Computed values

1. β-gallium oxide, Nb_Ga defect, charge +2, on the Ga site with 6 O at 1.94 to 2.07 Å, atom: O with 1 Nb at 1.90 Å and 2 Ga at 1.91 to 2.09 Å, 1.9 Å from the defect: r2SCAN ΔSCF (remark: such values missed their lab check) O 1s binding energy shift with respect to the corresponding site in the pristine bulk 1.51 eV, O 1s binding energy minus its site-averaged value in the defect-free lattice 1.28 eV, initial-state term of ΔEB(O 1s) (defective minus perfect crystal, same site) 1.84 eV, screening contribution to the O 1s binding-energy shift with respect to the corresponding site in the pristine crystal -0.33 eV
2. alpha-quartz silica [P3_221], (Ga_Si + H_i) complex, charge 0, atom: O with 1 Si at 1.59 Å and 1 Ga at 1.77 Å, 1.8 Å from the defect: r2SCAN ΔSCF (remark: such values missed their lab check) O 1s XPS chemical shift relative to the defect-free host -1.11 eV, initial-state O 1s binding-energy shift with respect to the pristine crystal -0.70 eV, core-hole screening component of the oxygen 1s XPS chemical shift vs. the defect-free crystal -0.41 eV
3. InGaZnO4 in a low-density amorphous state at 4.75 g/cm³, O atom (neighbours Ga at 1.85 Å (which has 4 O), Ga at 1.89 Å (3 O), In at 2.21 Å (5 O), In at 2.58 Å (5 O); 3.02 Å from the defect) at interstitial H (charge -1; as H on metal; nearest metals Ga at 1.5 Å, Ga at 3.2 Å and In at 4.0 Å): HSE06 ΔSCF on r2SCAN geometries (remark: not checked against measurements; a learned potential made the glass; usually not the lowest form at this charge; without the cell's charged background, about 0.2 eV higher per unit of positive charge) EB(O 1s) − ⟨EB(O 1s, defect-free film)⟩ 0.18 eV
4. sapphire (alumina), As_O defect, charge -1, atom: O with 4 Al at 1.78 to 2.20 Å, 2.8 Å from the defect: r2SCAN ΔSCF (remark: such values missed their lab check) O 1s XPS chemical shift relative to the defect-free host -1.19 eV, initial-state O 1s binding-energy shift with respect to the pristine crystal -0.97 eV, core-hole screening component of the oxygen 1s XPS chemical shift vs. the defect-free crystal -0.22 eV
5. a-Al2O3-coated a-InGaZnO4, O atom (bonded to 1 Al at 1.72 Å, 1 Zn at 1.87 Å and 1 In at 2.08 Å; 3.1 Å from the defect's centre; 2.0 Å into the amorphous InGaZnO4 from the interface) at an O vacancy with added 2 F (charge 0; 0.5 Å into the amorphous Al2O3 from the interface) in a stack: PBEsol ΔSCF on HSE06 geometries (remark: atoms' shifts narrowly missed their lab check; one small model of the interface; includes a wider rearrangement of the stack; atoms move off their sites) O 1s binding energy shift with respect to the same atom without the defect 0.97 eV, initial-state part of the defect-induced O 1s BE shift (same atom, with vs. without the defect) 0.90 eV, final-state contribution to the O 1s core-level shift relative to the same atom without the defect 0.07 eV
6. model 2 of the SiO2/Si(110) interface, O atom (bonded to 2 Si at 1.59 to 1.60 Å with an angle of 144°; 3.7 Å into the amorphous SiO2 from the interface) in a stack: HSE06 ΔSCF (remark: atoms' shifts narrowly missed their lab check; one small model of the interface) O 1s chemical shift from the average binding energy in the bulk-like region of the amorphous SiO2 -0.18 eV
7. chlorine-passivated Si(100)-2×1 surface with a single Cl on every dimer atom, O atom (in C3H6O; bonded to C, and to Si of the surface) of reacted acetone (inserted into a surface Si-Si bond), at a coverage of 0.85/nm²: HSE06 ΔSCF on r2SCAN+rVV10 geometries (remark: not checked against measurements; other products may be lower) core-level O 1s binding-energy shift (relative to O bonded to C in gaseous acetone) -0.68 eV
8. amorphous In-Ga-Zn-O (In:Ga:Zn = 1:1:2), O atom (of a hydroxyl; neighbours Zn at 2.03 Å (which has 5 O), Zn at 2.07 Å (4 O), In at 2.48 Å (6 O); H at 0.970 Å; 0.97 Å from the defect) at interstitial H (charge -1; as a hydroxyl; nearest metals Zn at 2.4 Å, Zn at 2.5 Å, Zn at 2.6 Å, In at 2.8 Å and Zn at 3.1 Å): HSE06 ΔSCF on r2SCAN geometries (remark: a learned potential made the glass; it may ionize in a larger cell; metals trap two of the electrons, and in HSE06 such forms are almost never as stable as charge +1; without the cell's charged background, about 0.2 eV higher per unit of positive charge) EB(O 1s) − ⟨EB(O 1s, defect-free film)⟩ 1.11 eV